Calculated properties

| compound | space group | functional | result |
|---|---|---|---|
| n = 3 Ruddlesden–Popper Sr4Ti3O10 | - | an optimally tuned hybrid (PBE-based, with a spin-orbit correction) | calculated excess of the least direct gap over the band gap, by the optimally tuned hybrid 0.31 eV |
| Na2Ta4O11 | R-3c | an optimally tuned hybrid (PBE-based, with a spin-orbit correction) | calculated excess of the least direct gap over the band gap, by the optimally tuned hybrid 0.21 eV |
| Ba4ZrO6 | R-3c, no. 167 | an optimally tuned hybrid (PBE-based, with a spin-orbit correction) | calculated excess of the least direct gap over the band gap, by the optimally tuned hybrid 0.00 eV |
| MgBeSi2P4 | C2, no. 5 | an optimally tuned hybrid (PBE-based) | calculated excess of the least direct gap over the band gap, by the optimally tuned hybrid 0.00 eV; tuned share of exact exchange at short range 25.1 %; spread of the Wannier function that it's tuned on 2.77 Å² |